Q: What does revPBE+D3(BJ) give for MgSnS2 (space group P4/mmm) (on the lattice of MgPbS2)?
A: The density of states within about 0.2 eV of the Fermi energy is 0.052 states/eV per atom.

Task: estimate the PW91 result for cubic PdCd3 (space group Pm-3m) (uniaxial strain ∥ [001]: -3%).
Answer: calculated E_gap 0.00 eV

Q: What does DFT (r2SCAN) give for Cd2NiH4 (space group Cmmm) (on the lattice of Mg2NiH4)?
A: The density of states within about 0.4 eV of the Fermi energy is 0.098 states/eV per atom.

Task: estimate the rev-vdW-DF2 result for Sc3AlB2N6 (space group Amm2) (remark: doubtful).
Answer: harmonic average of the effective mass of holes over crystal directions 0.585 m_0

Task: estimate the rev-vdW-DF2 result for rhombohedral Ge3Ga2Se6 (space group R3m).
Answer: ΔEf -0.34 eV atom⁻¹

Q: What does DFT-PBE give for orthorhombic Ge2N2O (space group Imm2)?
A: The calculated lowest direct bandgap is 3.160 eV.

Q: What does DFT-PBEsol give for tetragonal Pb2ZrTiO6 (space group P4mm) (+1.6% (001) biaxial strain)?
A: The calculated lowest direct bandgap is 1.925 eV.

Task: estimate the DFT-PBEsol result for rammelsbergite (NiAs2) (space group Pnnm).
Answer: longest Ni bond length in the first coordination shell 2.370 angstrom

Task: estimate the DFT-PBEsol result for triclinic ScInSiGeO7 (space group P1) (-2.4% (001) biaxial strain).
Answer: volume per atom 11.9 Å3/atom

Task: estimate the DFT-PBEsol result for orthorhombic GeSiO4 (space group Cmmm).
Answer: lowest Γ-point phonon frequency excluding acoustic modes (imaginary reported as negative) 181.6 cm-1

Task: estimate the PET-OMat-S+D3(BJ) (machine-learned potential) result for trigonal In5GaN6 (space group P31m).
Answer: volume per atom 15.0 Å3/atom

Q: What does DFT-PBE give for orthorhombic LaTaO4 (space group Cmc21) (-3.6% (001) biaxial strain)?
A: The total energy per atom referenced to zero strain is 23.65 meV atom⁻¹ and the mean in-plane stress σ∥ (positive = tensile) is -6.753 GPa.